{"compound": "LaIBr₂", "space_group": "Cmcm, orthorhombic", "method": "r²SCAN with spin–orbit coupling", "r2SCAN band gap with spin-orbit coupling [eV]": 2.43}
{"compound": "RbBa₂Os₃O₁₂ (rubidium barium osmium oxide)", "space_group": "R-3m, rhombohedral", "method": "DFT (r2SCAN)", "ΔEf [eV atom⁻¹]": -1.71}
{"compound": "Ni₂IrSn₄ intermetallic", "space_group": "C2/m, monoclinic", "method": "DFT (r2SCAN)", "ε″ (interband, 0.5 eV)": 53, "ε″ (interband, 0.75 eV)": 30, "ε″ (interband, 1 eV)": 24, "ε″ (interband, 1.25 eV)": 21, "ε″ (interband, 1.5 eV)": 19, "ε″ (interband, 2 eV)": 20}
{"compound": "CrRh₅Zn₂ intermetallic", "space_group": "I4/mmm, tetragonal", "method": "DFT (r2SCAN)", "average partial charge on chromium by Bader partitioning [e]": 1.05, "average partial charge on rhodium by Bader partitioning [e]": -0.36, "average partial charge on zinc by Bader partitioning [e]": 0.39}
{"compound": "Ni₄Sr₂SbAs₃", "space_group": "P-4m2, tetragonal", "method": "DFT (r2SCAN)", "single-crystal elastic constant C11 [GPa]": 143, "single-crystal elastic constant C12 [GPa]": 70.4, "single-crystal elastic constant C13 [GPa]": 71.8, "single-crystal elastic constant C33 [GPa]": 154, "single-crystal elastic constant C44 [GPa]": 48.5, "single-crystal elastic constant C66 [GPa]": 39.7}
{"compound": "HfIr₂Pd intermetallic", "space_group": "P4/mmm, tetragonal", "method": "DFT (r2SCAN)", "worst-axis ρ0λ [×10⁻¹⁶ Ω m²]": 12.1}
{"compound": "Sc₂CoZn intermetallic", "space_group": "Cmcm, orthorhombic", "method": "DFT (r2SCAN)", "ΔEf [eV atom⁻¹]": -0.34}
{"compound": "C₁₀H₁₀CuN₆O₆", "space_group": "P-1, triclinic", "method": "r²SCAN with spin–orbit coupling", "copper orbital moment m_orb for the [−0.62 1 0.37] spin direction [Bohr magnetons]": 0.021, "copper orbital moment m_orb for the [−0.05 −0.81 1] spin direction [Bohr magnetons]": 0.023}
{"compound": "Sc₂IrPtIn₄ intermetallic", "space_group": "Amm2, orthorhombic", "system": "193Ir nuclear gamma resonance (NGR) spectrum", "method": "DFT (r2SCAN)", "Ir Mössbauer isomer shift with respect to iridium metal [mm/s]": 0.35}
{"compound": "Nd₃NiGaS₇ (neodymium nickel gallium sulfide)", "space_group": "P6₃, hexagonal", "method": "DFT (r2SCAN)", "remark": "4f levels left out", "energy above the hull (EAH) [meV/atom]": 0.0, "D_calc [g/cc]": 4.97, "net magnetic moment excluding 4f moments [μB per formula unit]": 0.00}
{"compound": "NbPd₂Ag intermetallic", "space_group": "P4/mmm, tetragonal", "method": "DFT (r2SCAN)", "worst-axis ρ0λ [×10⁻¹⁶ Ω m²]": 12.2}
{"compound": "Fe2TiO4", "space_group": "C2/c", "method": "r²SCAN+U", "average partial charge on iron by Bader partitioning [e]": 1.47, "average partial charge on titanium by Bader partitioning [e]": 2.36, "average partial charge on oxygen by Bader partitioning [e]": -1.32}
{"compound": "Zr3CTe3", "space_group": "P21/m", "method": "DFT (r2SCAN)", "reflectance at a wavelength of 450 nm [%]": 36, "reflectance at a wavelength of 550 nm [%]": 38, "reflectance at a wavelength of 633 nm [%]": 41, "reflectance at a wavelength of 650 nm [%]": 41}
{"compound": "Sb₂PoSe₂", "space_group": "R3m, rhombohedral", "method": "r²SCAN+rVV10", "density of states at the Fermi energy including spin-orbit interaction [per eV per atom]": 0.004}
{"compound": "C₁₃H₁₈N₂O₄", "space_group": "P-1, triclinic", "method": "r²SCAN+rVV10", "nearest-neighbour H–O distance [angstrom]": 0.98, "nearest-neighbour C–H distance [angstrom]": 1.09, "N–N nearest-neighbor distance [angstrom]": 1.13, "nearest-neighbour C–O distance [angstrom]": 1.21, "nearest-neighbour C–N distance [angstrom]": 1.30, "C–C nearest-neighbor distance [angstrom]": 1.45}
{"compound": "Ni₄IrPd₃ intermetallic", "space_group": "I4/mmm, tetragonal", "method": "DFT (r2SCAN)", "density of states at the Fermi energy including spin-orbit interaction [per eV per atom]": 0.94}